Formula	Case	Theory	Remark	Result
a-GaZnO (Ga:Zn = 1:2)	O atom (bonded to 1 Ga and 3 Zn at 1.86 to 2.11 Å), melt-quench model no. 5, without defects	HSE06 on r²SCAN geometries	such values missed their lab check; a learned potential made the glass; the sign means little, as η is near 1	oxygen-17 quadrupolar coupling C_Q -2.33 MHz
a-In–Ga–Zn–O with cation ratio In:Ga:Zn = 3:2:1	O atom (neighbours Zn at 1.97 Å (which has 4 O), Ga at 2.03 Å (5 O), In at 2.06 Å (4 O), In at 2.30 Å (6 O); 2.88 Å from the defect) at an O vacancy with one H 2.3 Å away (charge -1; as H on metal; the missing O was bonded to 2 In and 2 Ga; the metals nearest to the vacant site are In at 1.8 Å, Ga at 2.2 Å, In at 2.4 Å, Ga at 2.4 Å and In at 2.8 Å)	LAK on r²SCAN geometries	such values missed their lab check; a learned potential made the glass; metals trap two of the electrons, and in HSE06 such forms are almost never as stable as charge +1	oxygen-17 quadrupolar coupling C_Q -2.83 MHz; EFG tensor asymmetry 0.71
a-GaZnO (Ga:Zn = 1:1)	O atom (bonded to 2 Ga and 1 Zn; 3.22 Å from the defect) at an O vacancy holding two H (charge 0; as two H on metals; the missing O was bonded to 2 Ga and 1 Zn; nearest metals Ga at 1.8 Å, Zn at 2.0 Å, Zn at 3.0 Å, Zn at 3.1 Å and Ga at 3.2 Å)	LAK on r²SCAN geometries	such values missed their lab check; a learned potential made the glass; includes a lasting rearrangement of the glass	oxygen-17 quadrupolar coupling C_Q 4.42 MHz
a-InZnO (In:Zn = 5:1)	O atom (bonded to 2 In and 2 Zn at 1.93 to 2.26 Å), melt-quench model no. 7, without defects	HSE06 on r²SCAN geometries	such values missed their lab check; a learned potential made the glass	oxygen-17 quadrupolar coupling C_Q -1.69 MHz